clean Mo(110) surface versus an a-SiO2 surface with 4.1 OH groups per nm², initial uptake of MoO2Br2 after the inhibitor bis(dimethylamino)dimethylsilane (100 Pa; a full layer wherever it stays), precursor at 10 Pa
functional: transition-state theory on r2SCAN+rVV10 (no better than guessing on published processes)
remark: this method missed its lab check on sticking probabilities; first steps on ideal surfaces, not a film's selectivity; one patch of a glass that a learned potential made; the slab has a lower form; this approach missed its lab check on selectivity; uptake on Mo(110) is rough
log10 of the relative uptake rate on Mo(110) versus SiO2 at 250 °C: 4.5